First-principles data

We ran DFT (PBEsol) on Mg5STe4 (space group Imm2) and found that its electron effective mass is 0.20 m0.

When Mg5Se2Te3 (space group I-4m2) is calculated with DFT (r2SCAN), the electron effective mass is 0.22 m0.

We ran mBJ on Pb4SSe2Te (space group Cmmm) (remark: doubtful) and found that its electron effective mass is 0.18 m0.

When SrPb4S5 (space group Immm) is calculated with DFT-LDA (remark: doubtful), the electron effective mass is 0.24 m0.

We ran DFT (r2SCAN) on CdZn7S6Se2 (space group P3m1) and found that its electron effective mass is 0.19 m0.

When Cs5AgI4 (space group I4/mmm) is calculated with DFT (PBEsol), the electron effective mass is 0.49 m0.

We ran EV93 on CdIn2SiO6 (space group R-3) and found that its electron effective mass is 0.23 m0.

When GaAl2N3 (space group I-4m2) (-3% biaxial strain in the (001) plane, other dimensions held) is calculated with DFT (PBEsol), the electron effective mass is 0.38 m0.

We ran DFT (PBEsol) on GaAlBAs3 (space group Imm2) and found that its electron effective mass is 0.33 m0.

When Ti2Si3C5 (space group P3m1) is calculated with OFR2, the electron effective mass is 0.71 m0.

We ran MS0 on BaAlGaPo4 (space group I222) and found that its electron effective mass is 0.24 m0.

We ran DFT (PBEsol) on LiRbNa2S2 (space group P4mm) and found that its electron effective mass is 0.31 m0.

We ran r2SCAN+D3(BJ)-ATM on Fr2NaGaCl3F3 (space group Fmm2) and found that its electron effective mass is 0.47 m0.

When LiGaSbH (space group P3m1) is calculated with vdW-DF2 (remark: doubtful), the electron effective mass is 0.26 m0.

When Ti4Pt4Ge3Si (space group Amm2) is calculated with DFT (r2SCAN) (remark: doubtful), the electron effective mass is 0.59 m0.

We ran DFT (PBEsol) on Ba3PbTa2O9 (space group P-3m1) (remark: doubtful) and found that its electron effective mass is 1.34 m0.